Simulation summary

We ran r2SCAN ΔSCF on r2SCAN+rVV10 geometries on a surface Al atom (bonded to 5 O, and to O of the adsorbate; 2.0 Å below the adsorbate-free surface's top heavy atom) beside intact adsorbed RuCpEt(CO)2 on amorphous Al2O3 with 7.2 OH per nm² (coverage 0.90 per nm²) (remark: its lab check passed, but had no case like this; one small patch, and a learned potential made the glass; the surface is metastable, as it has a lower form; its calibration, in a metal, may not carry over) and found that its Al 2p3/2 XPS peak position on a binding-energy scale zeroed at the adsorbate-free surface's vacuum level and calibrated with one measured line is 80.03 eV.
We ran RPBE ΔSCF on r2SCAN+rVV10 geometries on a surface Al atom (bonded to 6 Ni and 3 Al, and to Cl and W of the adsorbate; 0.1 Å above the adsorbate-free surface's top heavy atom) beside reacted WCl6 (split into Cl4W (on Al and Ni) and 2 × Cl (on Al and Ni)) on pristine NiAl(110) (1.08 nm⁻² coverage) (remark: its lab check passed, but had no case like this; its calibration, in a metal, may not carry over; other products may be lower) and found that its Fermi-referenced Al 2p3/2 XPS binding energy calibrated to a single measured peak is 72.95 eV.
We ran PBEsol ΔSCF on r2SCAN+rVV10 geometries on a surface Al atom (bonded to 6 Ru and 3 Al, and to 2 C and Co of the adsorbate; 0.2 Å below the adsorbate-free surface's top heavy atom) beside intact adsorbed CoCp(CO)2 on pristine RuAl(110) (1.00 nm⁻² coverage) (remark: its lab check passed, but had no case like this; its calibration, in a metal, may not carry over) and found that its Fermi-referenced Al 2p3/2 XPS binding energy calibrated to a single measured peak is 72.31 eV.
When a surface Al atom (bonded to 9 Al, and to Cl of the adsorbate; 0.2 Å above the adsorbate-free surface's top heavy atom; one of 2 alike) beside intact adsorbed AlCl3 on adsorbate-free Al (111) facet (0.91 nm⁻² coverage) is calculated with r2SCAN ΔSCF on r2SCAN+rVV10 geometries (remark: its lab check passed, but had no case like this), the Fermi-referenced Al 2p3/2 XPS binding energy calibrated to a single measured peak is 73.04 eV, the ΔEB(Al 2p3/2) relative to the substrate line is 0.39 eV, the initial-state component of the Al 2p3/2 binding energy shift with respect to the substrate line is 0.45 eV and the final-state contribution to the Al 2p3/2 core-level shift relative to the substrate peak is -0.06 eV.